DFT results

A neutral Sn vacancy (site 5 of 5) in Sn5Ge3Si4 in P3m1 (36-atom cell) was studied in r2SCAN meta-GGA, where its computed gap between the highest occupied and lowest unoccupied levels equals 0.000 eV.

The Sc_Pd defect in pyrite-type PdN2 (1/8 substitution) was studied in GGA-PBEsol, where its computed gap between the highest occupied and lowest unoccupied levels equals 0.000 eV.

Within optB88-vdW, the In_Hg defect (site 2 of 2) in Hg2 Mg1 Te6 Zn3 in P3m1, No. 156 (1/8 substitution) is found to have a computed gap between the highest occupied and lowest unoccupied levels of 0.000 eV.

Within GAM, In8P5As2Sb in Amm2 is found to have a computed gap between the highest occupied and lowest unoccupied levels of 0.000 eV.

Within GGA-PBEsol, the Pb_Cu defect in stannite Cu2HgSnTe4 (x_Pb = 25%) is found to have a computed gap between the highest occupied and lowest unoccupied levels of 0.000 eV.

The P_O defect in Li2 O1 in Pnma, No. 62 (x_P = 25%) was studied in HSE06 hybrid DFT, where its computed gap between the highest occupied and lowest unoccupied levels equals 0.000 eV.

Within GGA-PBEsol, Ag1 Cs1 F6 Pb1 in P312, No. 149 is found to have a computed gap between the highest occupied and lowest unoccupied levels of 1.081 eV.

The Ga_Ge defect (site 1 of 3) in Ge3 Sn2 Te5 in R3m, No. 160 (x_Ga = 16.7%) was studied in DFT-LDA, where its computed gap between the highest occupied and lowest unoccupied levels equals 0.000 eV.